Computed values

With AMSET without the carriers' screening of phonons (r²SCAN's bands fitted to HSE06's, with spin-orbit coupling), we obtain for AgAuAs2Te2 (Cc) (temperature: 600, bands: hse06, carriers: holes, doping: 19) a Fröhlich scattering rate for holes in the pristine material at 600 K of 15.3 per ps and a Seebeck coefficient calculated with AMSET at 600 K and a hole concentration of 10¹⁹ cm⁻³ of 437 μV K⁻¹.
With r2SCAN meta-GGA, we obtain for CdGe<sub>6</sub>Te<sub>7</sub> (R3) (temperature: 600, carriers: holes, doping: 19) a Fröhlich scattering rate for holes in the pristine material at 600 K of 50.5 per ps, a valence-band deformation potential of 2.4 eV and an ε<sub>inf</sub> specified in the AMSET settings of 34.5.